1. IrCo2Ni2 in P4/n: DFT (r2SCAN) (remark: doubtful: two programs disagree under PBEsol) magnetic moment 1.22 Bohr magnetons per atom
2. hcp magnesium: DFT (r2SCAN) (remark: doubtful) electronic density of states near the Fermi level (within about 0.2 eV) 0.338 states/eV per atom
3. Mo$_{2}$IrGe$_{2}$ in No. 127: MS0 (remark: doubtful: it includes the strain energy of another functional's geometry) formation energy 0.02 eV/atom
4. Mn4SSe3 in Amm2: DFT-PBEsol (remark: not the ground state) magnetic moment 2.41 Bohr magnetons per atom
5. ordered Cd$_{0.6}$Zn$_{0.4}$S$_{0.2}$Te$_{0.8}$ in No. 160: Stillinger-Weber (force field) Hill-averaged shear modulus G$_{H}$ 21.24 GPa, Young's modulus (Voigt–Reuss–Hill average) 55.75 GPa, second-order elastic constant C$_{11}$ 78.43 GPa, second-order elastic constant C$_{12}$ 36.29 GPa, second-order elastic constant C$_{13}$ 32.64 GPa, second-order elastic constant C$_{33}$ 85.86 GPa
6. aluminum vanadate (AlVO$_{4}$) in No. 141: DFT-PBEsol calculated band gap 2.87 eV
7. NiCu$_{3}$Ru$_{5}$ in No. 44: DFT-PBEsol electronic density of states near the Fermi level (within about 0.2 eV) 0.945 states/eV per atom
8. BaMgZn2 in R3m: PET-MAD-S 1.6 (machine-learned potential) V/N 27.5 Å³ per atom